Simulation summary

Crystal	Symmetry	Theory	Remark	Highest zone-center phonon [cm⁻¹]
MgZn5Te6	Pmm2	DFT-PBEsol	without LO-TO splitting	269